First-principles data

## ZrNbGe2O8 (Immm), at 5 GPa
PET-OMat-S (machine-learned potential) results
remark: without LO-TO splitting
highest zone-center phonon frequency: 764 cm⁻¹